p(2×2) asymmetric-dimer model of clean Si(100), one impact of a neutral 50 eV Ar atom, incident along the normal, aimed at a point 0.1 Å from the middle of the widest gap between the top atoms, on a line that passes 2.00 Å from Si 1.4 Å below the top and 0.10 Å from Si 2.7 Å below the top, slab at 0 K, depths below the host's highest atom, negative above it by r²SCAN molecular dynamics (remark: one trajectory, not a mean) => kinetic energy (KE) of the substrate atoms at a simulation time of 651.4 fs 2.11 eV
clean W(100) surface, one impact of a neutral 15 eV He atom, normal incidence, impact parameters 1.36 Å to top-layer W and 1.23 Å to W at depth 1.5 Å, slab at 0 K, depth measured from the topmost host atom, positive inward by r²SCAN molecular dynamics (remark: one trajectory, not a mean) => kinetic energy (KE) of the substrate atoms at a simulation time of 0.5 fs 0.00 eV, kinetic energy (KE) of the substrate atoms at a simulation time of 2.9 fs 0.00 eV, kinetic energy (KE) of the substrate atoms at a simulation time of 5.3 fs 0.00 eV, kinetic energy (KE) of the substrate atoms at a simulation time of 7.8 fs 0.00 eV, kinetic energy (KE) of the substrate atoms at a simulation time of 10.4 fs 0.01 eV, kinetic energy (KE) of the substrate atoms at a simulation time of 13.3 fs 0.05 eV
bare Pt(111), one impact of a neutral 6.8 eV Xe atom, incident at 45° from the normal, on a line that passes 0.92 Å from Pt at the top and 1.05 Å from Pt at the top, slab at 0 K, depths below the host's highest atom, negative above it by r²SCAN molecular dynamics (remark: one trajectory, not a mean) => kinetic energy (KE) of the substrate atoms at a simulation time of 123.1 fs 1.11 eV, kinetic energy (KE) of the substrate atoms at a simulation time of 140.4 fs 2.43 eV, kinetic energy (KE) of the substrate atoms at a simulation time of 199.7 fs 1.52 eV, kinetic energy (KE) of the substrate atoms at a simulation time of 228.5 fs 1.15 eV, kinetic energy (KE) of the substrate atoms at a simulation time of 257.2 fs 1.38 eV, kinetic energy (KE) of the substrate atoms at a simulation time of 315.1 fs 1.58 eV